DFT results

Calculations on rhombohedral LiSbTe2 [R-3m] with r²SCAN+rVV10 yield a K0 of 35 GPa.

Calculations on hexagonal manganese rhodium arsenide (MnRhAs) [P-62m] with r2SCAN yield a calculated energy band gap of 0.00 eV.

Calculations on Rh2NiSn [Fm-3m] with r2SCAN yield a ΔEf of -0.27 eV/atom.

Calculations on Sc6Sb5Te [C2/m] with r2SCAN yield a ΔEf of -1.18 eV/atom.

With AMSET without the carriers' screening of phonons (r²SCAN's bands fitted to HSE06's, with spin-orbit coupling), we obtain for rhombohedral CdInSbTe [R3m] an AMSET-calculated hole mobility μh at 600 K of 91 cm²/Vs, an AMSET power factor S²σ at optimal hole doping at 600 K of 17.5 μW/(cm K²), a Seebeck coefficient calculated with AMSET at 600 K and a hole concentration of 10¹⁹ cm⁻³ of 298 uV/K, a ZT_max (p-type, T = 600 K, κph assumed) of 0.58, an AMSET-calculated p-type mobility at 600 K along the axis with the second-highest mobility of 117 cm²/Vs and an inverse hole lifetime due to polar phonons in the impurity-free crystal at 600 K of 50.7 per ps.

With r2SCAN, we obtain for rhombohedral lanthanum titanium oxide (La4Ti3O12) [R-3] a ΔEf of -3.66 eV/atom.

Calculations on monoclinic barium indium phosphide (Ba3In2P4) [C2/c] (temperature: 600, carriers: electrons, doping: 19) with strained cells' stresses (r²SCAN+rVV10) yield a longitudinal modulus CL as entered in AMSET of 78 GPa.

With PBEsol, with HSE06's band energies, we obtain for Zn3BeTe4 [I-42m] (carriers: both) a hole momentum relaxation time of 43 fs, an abs(S) at nh = 10¹⁸ cm⁻³ (same model) of 410 uV/K, a percentage of hole resistivity due to acoustic phonon scattering (rounded to the nearest 5%) of 10 %, a hole density-of-states effective mass (HSE06 bands) of 0.58 mₑ and a μ_amb of 246.9 cm²/Vs.